DFT results

## parallel bilayer of MoSi2N4 in AbBcBbA AbBcBbA stacking, in-plane lattice strained +4% along both axes, site letters run upward, cations lowercase and anions uppercase
HSE06-D3(BJ) on r2SCAN+rVV10 geometries results
remark: not checked against measurements; sensitive to the layer spacing, which this method didn't relax
relative stacking energy (reference: AbBcBbA BcCaCcB): 106.67 meV per unit cell